First-principles data

1. triclinic ordered Cd₀.₅Zn₀.₅S₀.₁₂₅Te₀.₈₇₅ (P1), neutral zinc monovacancy (site 2 of 4), 32-atom cell: DFT-PBEsol calculated largest gap near EF 0.829 eV, calculated gap between the highest occupied and lowest unoccupied levels 0.000 eV
2. tetragonal intermetallic InSn (P4/mmm), (1 1 0) slab, 4.7 Å film: DFT-PBEsol work function Φ 4.34 eV
3. tetragonal ordered Zr₀.₂₅Hf₀.₇₅O₂ (P-4m2), niobium replacing hafnium (site 1 of 2), 1 in 6: PW91 (remark: doubtful: the moment doesn't fit the electron count, so bands are partly filled on this k-mesh) total magnetic moment per cell 0.875 μ_B, max. atomic spin moment ms 0.638 μ_B
4. InGaSe2 (R3m): PBE+D3(BJ) formation energy per atom -0.49 eV/atom
5. tetragonal ordered In₀.₂₅Ga₀.₂₅Al₀.₅N (P-42m): HSE03 calculated largest gap near EF 2.917 eV, calculated gap between the highest occupied and lowest unoccupied levels 2.917 eV
6. rhombohedral perovskite LaAlO₃, (11-20) slab, 10.7 Å film: r2SCAN+D4 surface energy 1.70 J m-2
7. monoclinic Li₄Mn₃FeAs₄O₁₆ (Pm): DFT-HSE06 (remark: not the ground state) max. atomic spin moment ms 4.612 μ_B
8. monoclinic Nb₅TeSeS₂ (Cm): optB88-vdW calculated band gap Eg 0.00 eV
9. ordered Ta₀.₅Nb₀.₅MoS₄, free-standing 2D crystal: DFT-PBE density of states within about 0.4 eV of the Fermi energy 0.443 states/eV per atom, E_mix (reference: NbMoS₄ and TaMoS₄ sheets of the same type) -0.333 meV per atom
10. CuPt-ordered In2PAs (R3m), Sn substituting for In (next to 1 As and 3 P), 1 in 14: DFT-PBEsol unit-cell edge length a 4.235 Å, c-axis length 20.91 Å, mean dopant-site bond length (CN = 4) 2.606 Å, relative change in mean atomic volume 0.979 %
11. CrCo2Si (Fm-3m), Fe substituting for Cr, 1 in 8: DFT-PBEsol substitutional energy -0.24 eV
12. trigonal HfSiC₂ (P3m1), (11-20) slab, 6.7 Å film: DFT (LDA) calculated minimum vertical band gap 1.189 eV